We ran HSE06 ΔSCF on r2SCAN+rVV10 geometries on a surface Y atom (bonded to 5 O, and to O of the adsorbate; 1.5 Å below the adsorbate-free surface's top heavy atom; one of 3 alike) beside the adsorbed product of the step OH* + MeSO3H → O3SMe* + H2O on hydroxylated bixbyite Y₂O₃(111) substrate with 3.1 × 10¹⁴ bridging OH groups/cm² (coverage 0.52 × 10¹⁴ cm⁻²) (remark: its lab check passed, but had no case like this; its calibration, in a metal, may not carry over; the product may have lower forms; less sure for a transition metal in a compound) and found that its Y 3d5/2 binding energy (referenced to the vacuum level of the adsorbate-free surface, calibrated to one measured line) is 160.25 eV.